According to HSE06 (partly with r2SCAN force constants) + T-matrix and Boltzmann transport, Cr on Zn's site in wurtzite ZnO (space group P63mc) (charge +2, 2 unpaired electrons, no free-carrier scattering, 1e20 defects/cm³, averaged over directions) (remark: the same calculation in r2SCAN missed its lab check on dopants that give free carriers; the defect's scattering is probably a little low; leaves out scattering by the defect's spin or reorientation) has a phonon thermal conductivity degradation (T = 300 K) of 25 % and an increase in inverse thermal conductivity at 300 K of 6.2 m K/kW.